DFT results

YZr2 (space group #63) by DFT-r2SCAN => width of the hyperbolic region 0.00 eV, average imaginary part of the interband relative permittivity (800–2500 nm) 46
Ba8NiPd2 (space group #12) by r2SCAN+rVV10 => free-carrier plasma frequency 1.41 eV, RMS Fermi velocity 2.34 ×10⁵ m/s, electrical resistivity times electron MFP 63.1 ×10⁻¹⁶ Ω m², minimum plasma frequency 1.22 eV, maximum plasma frequency 1.61 eV, product of bulk resistivity and mean free path (ρ0λ) along the optimal axis 50.8 ×10⁻¹⁶ Ω m²
Zr10VBi5 (space group #97) by DFT-r2SCAN => minimum vanadium–bismuth bond distance d_min 2.84 Å, shortest Zr–Zr distance 2.84 Å, minimum zirconium–vanadium bond distance d_min 2.94 Å, minimum zirconium–bismuth bond distance d_min 3.00 Å
Ba4SbS2 (space group Cmcm) by r2SCAN+rVV10 => PDOS(EF) of barium 5d orbitals per eV per atom of Ba 0.12, PDOS(EF) of antimony 5s orbitals per eV per atom of Sb 0.003, PDOS(EF) of antimony 5p orbitals per eV per atom of Sb 0.025, PDOS(EF) of sulfur 3p orbitals per eV per atom of S 0.011